We ran rev-vdW-DF2 on the reaction Ni(EtCp)2* + H* → Ni(EtCp)* + EtCpH* on Al/Ni-terminated NiAl(110) (EtCpH: 1-ethylcyclopentadiene) (remark: this method puts whole depositions too far uphill) and found that its ΔE_rxn (species adsorbed separately) is -1.51 eV. We ran HISS on Br_O in monoclinic HfO2 (#14) (O sublattice position coordinated by 3 Hf atoms, mean separation 2.08 Å, total spin magnetization 0 μB (charge state +5), 1 μB (charge state +4)) (remark: it has rearranged away from the named sites; a lower electronic state was found; one charge is never the lowest (negative U); an unsure charge correction; such values missed their lab check) and found that its reorganization energy in charge state +5, from the optimized geometry of charge state +4 is 2.41 eV, its Huang–Rhys factor for lattice relaxation after the charge-state change +4 → +5, evaluated in charge state +5 is 36, its effective vibrational quantum ħΩ at charge +5 along the generalized coordinate Q between charge states +5 and +4 is 65 meV, its reorganization energy in charge state +4, from the optimized geometry of charge state +5 is 2.36 eV, its Huang–Rhys factor for lattice relaxation after the charge-state change +5 → +4, evaluated in charge state +4 is 72 and its effective vibrational quantum ħΩ at charge +4 along the generalized coordinate Q between charge states +5 and +4 is 30 meV.